DFT results

formula; symmetry; case; method; bulk modulus [GPa]
Cu3Co5; R-3m, no. 166; -; SevenNet-0 (machine-learned potential); 157
Lu4FeMg3; P4/mmm; on the lattice of Lu4FeZn3; DFT (r2SCAN); 94
Mn2Co3Sn; P-3m1; -; MACE-MPA-0 (machine-learned potential); 169
Sc4PTe4; I4/m; -; PET-OMat-S (machine-learned potential); 48
IrTeF; P3m1, no. 156; -; PET-MAD-S 1.6+D3(BJ) (machine-learned potential); 65
Sc2ZrPd; P4/mmm; -; DFT (r2SCAN); 88
Cs2YbBrCl3; Cmmm; -; DFT-PBEsol; 21
ZrAu7; Fm-3m; -; DFT (LDA); 200
Tl2CaI4; C2/m, no. 12; -; DFT (LDA); 17
ZrHgAg2S2Te2; C2, no. 5; -; PET-MAD-S 1.6 (machine-learned potential); 44
Ga2Se3S2; Cm, no. 8; -; PET-OMAD-S (machine-learned potential); 27
SnNiCu2; P4/mmm, no. 123; -; HISS; 136
Sr2CN2Cl2; P-3m1, no. 164; -; PET-MAD-S 1.6 (machine-learned potential); 22
Pt5Ta; C2/m, no. 12; -; PET-OMat-S (machine-learned potential); 247
TaLuN2O; P21/c, no. 14; -; MACE-MPA-0 (machine-learned potential); 180
NbRb2Cl6; Fm-3m, no. 225; -; DFT-PBEsol; 14